Crystal  Space group  System  Theory  Remark  Result
the gas-phase reaction Al(SH)3 → Al(SH)2 + SH  -  -  ωB97M(2)//PBE0-D3(BJ)  not checked against measurements  BDE_298 388.9 kJ/mol
a parallel bilayer of MoS2 sliding from AbA BcB to AbA CaC stacking  -  under a vertical pressure of 4 GPa, sites lettered from the bottom, anions in capitals  LDA  not checked against measurements  C11 component of the monolayer's 2D stiffness tensor 146.7 N/m; C12 component of the monolayer's 2D stiffness tensor 33.5 N/m
wurtzite AlN  P63mc  K on Al's site, charge -2, no free-carrier scattering, 1e20 defects/cm³  r2SCAN + T-matrix and Boltzmann transport  this method missed its lab check on dopants that give free carriers; the defect's scattering is probably a little low  mean phonon scattering rate at 2 THz due solely to defect-induced IFC changes 1.7 ns⁻¹; mean phonon scattering rate at 3 THz due solely to defect-induced IFC changes 17 ns⁻¹; mean phonon scattering rate at 4 THz due solely to defect-induced IFC changes 220 ns⁻¹; mean phonon scattering rate at 6 THz due solely to defect-induced IFC changes 170 ns⁻¹; mean phonon scattering rate at 8 THz due solely to defect-induced IFC changes 120 ns⁻¹; mean phonon scattering rate at 12 THz due solely to defect-induced IFC changes 110 ns⁻¹
AlN in the wurtzite structure with 25% Mg and 25% Zr cation substitution in the form of all-dopant cation columns along the c direction  -  σ = 0, Al24Mg12Zr12N48 supercell  r2SCAN  -  clamped static relative permittivity perpendicular to the c axis 9.76; ε33^S (static) 17.07
elementary step SiH2F2* + * → SiHF2* + H* on Mo(110)  -  -  optB88-vdW//rev-vdW-DF2  not checked against measurements  energy of reaction with all species adsorbed separately -0.25 eV
amorphous In-Ga-Zn-O (In:Ga:Zn = 4:2:3)  -  O atom (bonded to 2 In and 2 Zn; 3.26 Å from the defect) at an O vacancy (charge 0; the missing O was bonded to 3 In and 1 Zn; nearest metals In at 1.7 Å, In at 2.1 Å, Zn at 2.4 Å, In at 2.7 Å and Zn at 3.1 Å)  r2SCAN  such values missed their lab check; a learned potential made the glass; it may ionize in a larger cell  C_Q (e²qQ/h) of ¹⁷O 2.27 MHz; electric field gradient asymmetry parameter 0.52
TiF2 adsorbed on the (131) surface of C54-phase TiSi2 with mixed Si/Ti termination (lattice parameters a < b < c)  -  -  optB88-vdW//rev-vdW-DF2  the same calculation in rev-vdW-DF2 missed its lab check  energy of formation from Ti(s), HF(g) and H2(g) -5.39 eV
near-interface Ti_In in an a-HfO2/a-In2O3 stack  -  3.0 Å into the a-In2O3 from interface 1  HSE06  one site in one model; a metastable level; the glass itself may hold the carrier; this method missed its lab check  (+3/+2) charge transition level above the VBM of amorphous In2O3 1.94 eV; (+2/+1) charge transition level above the VBM of amorphous In2O3 0.92 eV
diamond-cubic Ge  Fd-3m  Au on Ge's site, net spin 0 μB at charge +1 and 1 μB at charge 0  r2SCAN  the spin is unsure; depends on the cell's size; such values missed their lab check  E(q = +1, Req of q = 0) − E(q = +1, Req of q = +1) 0.03 eV; Huang–Rhys factor in charge state +1, starting from the geometry of charge state 0 5.1; effective phonon energy at charge +1, +1/0 configuration coordinate 6 meV; E(q = 0, Req of q = +1) − E(q = 0, Req of q = 0) 0.03 eV; Huang–Rhys factor in charge state 0, starting from the geometry of charge state +1 4.1; effective phonon energy at charge 0, +1/0 configuration coordinate 8 meV
bond scission in a free FeH(CO)2 molecule to form FeH(CO) and CO  -  -  PBE0-D3(BJ)//ωB97X-D3(BJ)  not checked against measurements; a ground state's spin is unsure  dissociation energy at 0 K 0.78 eV
elementary step COOH* + * → COH* + O* on Pt(111)  -  -  harmonic transition-state theory on rev-vdW-DF2  this method missed its lab check on barriers  log10(kf/s⁻¹) at 200 °C -10.3; log10(kf/s⁻¹) at 300 °C -6.3; log10(kf/s⁻¹) at 400 °C -3.4; log10 kb (s⁻¹ per site, unit coverages) at 300 °C -1.5
single Ni atom adsorbed on a two-monolayer pseudomorphic Ni film on Cu(100)  -  -  PBEsol  the added element's arrangement is assumed  shortest distance to an Ni atom at the transition state of the lowest-barrier hop 2.17 angstrom; adatom height at the transition state of the easiest hop, relative to the clean surface's outermost atom 1.59 angstrom; net Bader charge at the saddle point of the lowest-energy hopping path 0.07 e; absolute value of the Hirshfeld-projected spin moment on the adatom, easiest-hop TS 0.88 μ_B
elementary step Al(CH3CH(CH2)CH3)2* + TaI5* → Al(CH3CH(CH2)CH3)2I* + TaI4* over Al3Ta(110) with Al termination  -  -  rev-vdW-DF2  this method puts whole depositions too far uphill  energy of reaction with all species adsorbed separately -1.42 eV
amorphous In-Ga-Zn-O (In:Ga:Zn = 1:3:2)  -  O atom (bonded to 2 In and 1 Ga; 3.17 Å from the defect) at interstitial H (charge -1; as a hydroxyl; nearest metals Zn at 2.4 Å, Zn at 2.5 Å, Zn at 2.8 Å, In at 2.9 Å and Ga at 2.9 Å)  LAK on r2SCAN geometries  such values missed their lab check; a learned potential made the glass; metals trap two of the electrons, and in HSE06 such forms are almost never as stable as charge +1  C_Q (e²qQ/h) of ¹⁷O 3.89 MHz
the second transition state in the aqueous cleavage of the Si-Br bond of Si(SiH3)3-Br (a cluster model of silicon after a halogen's etch) by water (helped by F⁻)  -  3 further explicit waters, etchant at 1 mol/L, associative path; at this point: Si-Br breaks and 2 H transfers  B3LYP-D4/C-PCM  -  r(Si–Br_leaving) 3.007 angstrom; absolute value of the imaginary frequency 399 cm-1
gaseous AlCl2(OSiMe3)  -  name: dichloro(trimethylsiloxo)aluminium  binary-encounter-Bethe (BEB) theory on Hartree-Fock orbitals with an ωB97M-V threshold  not checked against measurements  σ_max (total electron-impact ionization) 21.1 Å²; position of the maximum in the electron ionisation cross-section 74 eV
the gas-phase dissociative ionization e⁻ + HNMe2 → CH2NHMe + H⁺ + 2 e⁻  -  parent molecule: dimethylamine  PBE0-D3(BJ)//ωB97X-D3(BJ)  -  thermochemical threshold at 0 K 17.37 eV
wurtzite ZnO(0001) capacitor with short-circuited Rh(111) electrodes  -  single-domain film of 8 cation layers, abrupt interfaces, fcc-Rh coherently strained to the film  RPBE on r2SCAN+rVV10 geometries  not checked against measurements; carriers spilled into the film in r2SCAN+rVV10, so barriers and fields reflect a pinned band edge, not the interface  out-of-plane electric field in the film (negative when opposite to the polarization) 3.6 MV/cm
the reaction HCOOH* → CHOH* + O* on W(110)  -  -  RPBE//rev-vdW-DF2  not checked against measurements  energy of reaction with all species adsorbed separately -1.22 eV
amorphous InGaZnO4 of low density (4.75 g/cm³)  -  In atom (bonded to 4 O at 2.01 to 2.10 Å), defect-free, quenched sample 2  HSE06 on r2SCAN geometries  such values missed their lab check, which had only other elements; a learned potential made the glass  quadrupole coupling constant C_Q of ¹¹⁵In -121 MHz
Na adatom on a free-standing 1H-MoTe2 monolayer containing a single top-layer Te vacancy  -  -  RPBE on r2SCAN+rVV10 geometries  the same calculation in r2SCAN+rVV10 missed its lab check  binding energy at the global-minimum site with respect to the free atom, positive if bound 1.74 eV; transition-state energy relative to the isolated atom, for passage through the sheet 2.26 eV; energy relative to an adatom on the pristine sheet at its deepest site -1.21 eV; transition-state energy of through-layer migration, adatom on the pristine layer as reference 2.79 eV
gas-phase reaction ZrF2Cl2 → ZrFCl2 + F  -  -  a collision-limit estimate on r2SCAN-D4//PBE0-D3(BJ)  not checked against measurements  maximum possible log10 k∞ at 200 °C, k∞ in s⁻¹ -53.3; maximum possible log10 k∞ at 300 °C, k∞ in s⁻¹ -41.0; maximum possible log10 k∞ at 400 °C, k∞ in s⁻¹ -32.4
Si(nPr)Cl3 adsorbed on Ru(0001), with a quarter layer of O in hcp hollows (2×2)  -  associative (non-dissociative) adsorption at 0.99 nm⁻²  rev-vdW-DF2  at best metastable, as a reacted form is lower in r2SCAN+rVV10  closest bonding distance of adsorbate Cl to surface Ru 2.62 angstrom
atomic F on the Al/Sc-terminated Al3Sc(111) surface  -  the most weakly bound atom of an adsorbed layer of 10.3 F atoms/nm² (9 per cell), with the others left on the surface, most stable site  rev-vdW-DF2  metastable, as a structure with a displaced host atom lies lower  wavenumber ν̃ of the lowest of three localised fluorine vibrations in a static lattice 245 cm-1; ν_mid(F) (middle of 3 modes, fixed host) 299 cm-1; highest of three vibrational eigenfrequencies with only the F atom free to move 327 cm-1
alpha-cristobalite SiO2 (101) (fluorine coverage: 4.9 atoms/nm²)  -  recoil ejection of O from the surface, kick 25° from the outward normal at a random open azimuth to the O atom, which has 2 O-Si bonds to the surface and lies 1.42 Å below the highest atom, 1.63 nm² cell at 0 K, one trajectory after a recoil of 14.03 eV  r2SCAN molecular dynamics  -  restoring force on the oxygen atom at t = 5.02 fs 5.29 eV/Å; restoring force on the oxygen atom at t = 10.07 fs 7.65 eV/Å; restoring force on the oxygen atom at t = 16.63 fs 3.96 eV/Å; restoring force on the oxygen atom at t = 24.85 fs 1.74 eV/Å; restoring force on the oxygen atom at t = 34.47 fs 1.02 eV/Å; restoring force on the oxygen atom at t = 45.4 fs 0.50 eV/Å
conversion of Ta((CH3)3CN) to Ta plus (CH3)3CN (all adsorbed) on a TaSi2(10-12) slab terminated by Si atoms  -  -  rev-vdW-DF2  this method puts whole depositions too far uphill  energy of reaction with all species adsorbed separately 0.68 eV
phosphosilicate glass with one P to eight Si (modelled as Si32P4O74)  -  one He atom, at one cell's lowest site, centred 2.97 Å from the nearest atom of the undisturbed glass, closest contact He to O 2.98 Å, at rest  r2SCAN+rVV10  the glass is a bond-switching model  harmonic vibrational frequency of the guest's highest mode with the glass atoms frozen 140 cm-1; 2nd highest harmonic frequency of the guest (host atoms fixed) 110 cm-1; 3rd highest harmonic vibrational wavenumber of the guest in the rigid glass 70 cm-1
the gas-phase reaction Sn(OMe)2 → SnH(OMe) + HCHO  -  -  transition-state theory on ωB97M-V//PBE0-D3(BJ)  not checked against measurements; the saddle lies below the separated products  decadic logarithm of k∞ in s⁻¹ at a temperature of 200 °C -2.6; decadic logarithm of k∞ in s⁻¹ at a temperature of 300 °C 0.2; decadic logarithm of k∞ in s⁻¹ at a temperature of 400 °C 2.3
gas-phase reaction Hf(OiPr)4 + H2O → Hf(OH)(OiPr)3 + iPrOH  -  -  PBE0-D3(BJ)  -  absolute value of the TS imaginary frequency 809 cm-1; length of the O-H bond being cleaved at the first-order saddle point 1.203 angstrom; length of the Hf-O bond being cleaved at the first-order saddle point 2.176 angstrom; dTS(O-H), forming bond 1.199 angstrom; dTS(Hf-O), forming bond 2.200 angstrom
product complex of the gas-phase reaction CoCp(CO)2 + SiCl(OSiH3)3 → CoCl(CO)2 + Si(OSiH3)3(cyclo[CHCHCHCHCH])  -  singlet; second reactant: a molecular model of a chloride; surface modeled: silica  ωB97X-D3(BJ)  -  Co–C separation for the bond that undergoes scission in the reaction 2.01 angstrom; Mayer bond order of the reaction's scissile Co–C bond 2.52; Si–Cl separation for the bond that undergoes scission in the reaction 3.12 angstrom; Mayer bond order of the reaction's scissile Si–Cl bond 0.10; Co-Cl bond distance (bond that forms during the reaction) 2.27 angstrom; Co-Cl Mayer bond order (bond formed by the reaction) 0.72
clean TiN(100)  -  tricarbonyl(2,3-dimethylbutadiene)ruthenium adsorbed on a full inhibitor layer of butylphosphonic acid (bound by BuPO3H2 → PC4H10O3* + ½ H2; 5.6 per nm²), in-plane cell area 1.78 nm²  r2SCAN+rVV10  not checked against measurements  molecular adsorption energy, E(surface + molecule) − E(surface) − E(molecule) -0.44 eV
c-indium oxide  -  vanadium incorporated on the indium sublattice, indium site of C2 point symmetry, charge q = +2, scattering from mobile carriers omitted, [defect] = 1 × 10²⁶ m⁻³  PBEsol (partly with r2SCAN force constants) + T-matrix and Boltzmann transport  the same calculation in r2SCAN missed its lab check on dopants that give free carriers; the defect's scattering is probably a little low  mean phonon scattering rate at 0.5 THz due solely to defect-induced IFC changes 0.061 ns⁻¹; mean phonon scattering rate at 1 THz due solely to defect-induced IFC changes 0.95 ns⁻¹; mean phonon scattering rate at 1.5 THz due solely to defect-induced IFC changes 5.0 ns⁻¹; mean phonon scattering rate at 2 THz due solely to defect-induced IFC changes 20 ns⁻¹; mean phonon scattering rate at 3 THz due solely to defect-induced IFC changes 100 ns⁻¹; mean phonon scattering rate at 4 THz due solely to defect-induced IFC changes 100 ns⁻¹